{"formula": "MnCo", "sg": "P-6m2", "case": "(11-20) surface, 4.9 Å film", "xc": "r2SCAN", "remark": "doubtful", "surface energy per unit area [J m⁻²]": 3.61}
{"formula": "VTiTaC3", "sg": "I4mm", "case": "(110) surface, 8.6 Å film", "xc": "PBE", "remark": "doubtful: it includes the strain energy of another functional's geometry", "surface energy per unit area [J m⁻²]": 1.38}
{"formula": "sphalerite-type cadmium telluride", "case": "(110) slab, 14.0 Å thin film", "xc": "LDA", "surface energy per unit area [J m⁻²]": 0.34}
{"formula": "Hg2SeTe", "sg": "No. 156", "case": "(11-20) slab, 4.6 Å thin film", "xc": "SCAN", "remark": "doubtful: it includes the strain energy of another functional's geometry", "surface energy per unit area [J m⁻²]": 0.09}